CH3C(CH2)(CH3)N_ads → CH3C(CH2)CH3_ads + N_ads on aluminum-terminated Al3Ta(110)
functional: harmonic transition-state theory on RPBE//rev-vdW-DF2
log10 of the forward rate constant in s⁻¹ at 200 °C: 7.5
log10 of the forward rate constant in s⁻¹ at 300 °C: 8.6
log10 of the forward rate constant in s⁻¹ at 400 °C: 9.4
log10 kb (s⁻¹ per site, unit coverages) at 300 °C: 6.5

an O vacancy in amorphous In-Ga-Zn oxide (In:Ga:Zn = 5:1:6), mean over 3 sites with 1 In + 3 Zn around the O site
functional: HSE06 hybrid DFT
remark: a learned potential made the glass; not checked against measurements; the RPA puts such levels lower in energy; leaves out sites that trap nothing; some of its traps are shallow in r2SCAN, and may ionise in a larger cell
(2+/0) defect level below the bottom of the conduction band: -0.03 eV
EC − ε(+2/0) after any downhill hop in each charge state: -0.26 eV
+2/0 transition level below the conduction band, with both charges kept at one site: -0.03 eV

isolated Rh⁰–Pt⁰ atom pair, lowest-energy electronic solution found, vs. two non-interacting atoms
functional: scalar-relativistic ωB97M-V
remark: not checked against measurements
interatomic potential energy U(r) at r = 0.9 Å: 420.1 eV
interatomic potential energy U(r) at r = 1 Å: 253.6 eV

the gas-phase dissociative electron attachment e⁻ + AsH(NHMe)2 → As(NHMe)2⁻ + H
functional: CCSD(T)//ωB97X-D3(BJ)
remark: not checked against measurements
thermochemical reaction threshold ΔE(0 K): 2.10 eV